DFT results

We ran r2SCAN on Zr5Ag (P4/mmm) and found that its reflectivity at 450 nm is 54 %, its reflectivity at 550 nm is 59 %, its reflectivity at 633 nm is 63 % and its reflectivity at 650 nm is 64 %. We ran r2SCAN on NiMoB (P2<sub>1</sub>/m) and found that its reflectivity at 450 nm is 55 %, its reflectivity at 550 nm is 58 %, its reflectivity at 633 nm is 58 % and its reflectivity at 650 nm is 58 %. We ran r2SCAN on Ir<sub>2</sub>RhMg<sub>3</sub>Y<sub>2</sub>La (Amm2) and found that its reflectivity at 450 nm is 55 %, its reflectivity at 550 nm is 54 %, its reflectivity at 633 nm is 53 % and its reflectivity at 650 nm is 54 %. We ran r2SCAN on Co<sub>5</sub>MnTi<sub>4</sub> (P4/mmm) and found that its reflectivity at 450 nm is 55 %, its reflectivity at 550 nm is 51 %, its reflectivity at 633 nm is 50 % and its reflectivity at 650 nm is 49 %. When B2 HgNd is calculated with r2SCAN, the reflectivity at 450 nm is 52 %, the reflectivity at 550 nm is 53 %, the reflectivity at 633 nm is 55 % and the reflectivity at 650 nm is 55 %. We ran r2SCAN on Sn<sub>4</sub>Pt<sub>3</sub>IrSr<sub>2</sub> (P-4m2) and found that its reflectivity at 450 nm is 44 %, its reflectivity at 550 nm is 61 %, its reflectivity at 633 nm is 64 % and its reflectivity at 650 nm is 64 %. When Pt<sub>2</sub>Rh<sub>3</sub>Ru<sub>4</sub> (C2/m) is calculated with r2SCAN, the reflectivity at 450 nm is 77 %, the reflectivity at 550 nm is 79 %, the reflectivity at 633 nm is 80 % and the reflectivity at 650 nm is 80 %. We ran r2SCAN on CuPtPdMg (F-43m) and found that its reflectivity at 450 nm is 53 %, its reflectivity at 550 nm is 59 %, its reflectivity at 633 nm is 63 % and its reflectivity at 650 nm is 64 %.